[LDA] Zr2PdGa in P4/mmm: density of states within about 0.2 eV of the Fermi level = 0.647 states/eV per atom